DFT results

## baddeleyite-type hafnia, nearest-neighbor F_{i}–Nb_{Hf} pair
HSE06 results
remark: Nb_Hf–F_i can rearrange into a lower defect; the host may rearrange around F_i(0); F_i can rearrange into a lower defect
pair binding energy for neutral defects (isolated defects minus complex): 2.79 eV